Computed values

the reaction cyclo[C(CH2CH3)(O)CHCHCHCH]* → CH3CH2C(O)CHCHCHCH* on Mo(110) by harmonic transition-state theory on rev-vdW-DF2 (remark: this method missed its lab check on barriers) -> 200 °C forward rate constant, log10(k/s⁻¹) 7.0, 300 °C forward rate constant, log10(k/s⁻¹) 8.0, 400 °C forward rate constant, log10(k/s⁻¹) 8.7, log10 of the reverse rate constant in s⁻¹ at 300 °C 3.4
the reaction SiH3OCH(CH2N(CH3)2)(CH3)* → SiH2OCH(CH2N(CH3)2)(CH3)* + H* on Cu(111) by harmonic transition-state theory on rev-vdW-DF2 (remark: this method missed its lab check on barriers; it probably has a faster way to split; DFT didn't follow the whole path) -> 200 °C forward rate constant, log10(k/s⁻¹) 11.6, 300 °C forward rate constant, log10(k/s⁻¹) 11.6, 400 °C forward rate constant, log10(k/s⁻¹) 11.6, lg(k_rev/s⁻¹) at 300 °C, site-normalised, unit coverages 7.1, log₁₀ of the surface reaction probability per collision from the gas phase at 300 °C -0.2
the reaction RuH* → Ru* + H* on Ru(0001) by harmonic transition-state theory on RPBE//rev-vdW-DF2 -> 200 °C forward rate constant, log10(k/s⁻¹) 11.7, 300 °C forward rate constant, log10(k/s⁻¹) 12.0, 400 °C forward rate constant, log10(k/s⁻¹) 12.2, lg(k_rev/s⁻¹) at 300 °C, site-normalised, unit coverages 10.3
the reaction Al(CH3O)Cl* → Al(CH3O)* + Cl* on Al-terminated Al3Ta(110) by harmonic transition-state theory on r²SCAN+rVV10//rev-vdW-DF2 (remark: the same calculation in rev-vdW-DF2 missed its lab check on barriers) -> 200 °C forward rate constant, log10(k/s⁻¹) 2.9, 300 °C forward rate constant, log10(k/s⁻¹) 4.7, 400 °C forward rate constant, log10(k/s⁻¹) 6.0, lg(k_rev/s⁻¹) at 300 °C, site-normalised, unit coverages 13.1
dissociation of adsorbed CH3CH2CH into adsorbed CH3CH2C and H on Rh(211) by harmonic transition-state theory on optB88-vdW//rev-vdW-DF2 (remark: the same calculation in rev-vdW-DF2 missed its lab check on barriers) -> 200 °C forward rate constant, log10(k/s⁻¹) 10.4, 300 °C forward rate constant, log10(k/s⁻¹) 10.8, 400 °C forward rate constant, log10(k/s⁻¹) 11.1, lg(k_rev/s⁻¹) at 300 °C, site-normalised, unit coverages 5.8
the reaction CHCH(CH)O* → CHCH(C)O* + H* on Ir(211) by harmonic transition-state theory on optB88-vdW//rev-vdW-DF2 (remark: the same calculation in rev-vdW-DF2 missed its lab check on barriers) -> 200 °C forward rate constant, log10(k/s⁻¹) 5.9, 300 °C forward rate constant, log10(k/s⁻¹) 7.2, 400 °C forward rate constant, log10(k/s⁻¹) 8.1, lg(k_rev/s⁻¹) at 300 °C, site-normalised, unit coverages 6.3
reaction chain-C6* → CCCCC* + C* on Si-terminated tetragonal MoSi2(112), chain-C6: a chain of bare carbon atoms by harmonic transition-state theory on r²SCAN+rVV10//rev-vdW-DF2 (remark: the same calculation in rev-vdW-DF2 missed its lab check on barriers; the surface itself rearranges; only an estimate, as no saddle converged) -> 200 °C forward rate constant, log10(k/s⁻¹) -7.6, 300 °C forward rate constant, log10(k/s⁻¹) -3.9, 400 °C forward rate constant, log10(k/s⁻¹) -1.3, lg(k_rev/s⁻¹) at 300 °C, site-normalised, unit coverages 3.4
the reaction Mo(NH)Cl* → MoCl* + NH* on Mo/N-terminated β-Mo2N(001) by harmonic transition-state theory on rev-vdW-DF2 (remark: this method missed its lab check on barriers) -> 200 °C forward rate constant, log10(k/s⁻¹) -0.6, 300 °C forward rate constant, log10(k/s⁻¹) 1.9, 400 °C forward rate constant, log10(k/s⁻¹) 3.6, lg(k_rev/s⁻¹) at 300 °C, site-normalised, unit coverages 5.9